First-principles data

Co2 Ge1 Mn1 in Fm3̄m, Ni_Mn defect, 1 in 8; r2SCAN+rVV10; N(E) within ~0.4 eV of EF: 0.343 states/eV per atom; spin polarization near EF: 54.56 %; net magnetic moment of the simulation cell (spin only): 39.04 μB; highest spin magnetic moment among all atomic sites: 3.267 μB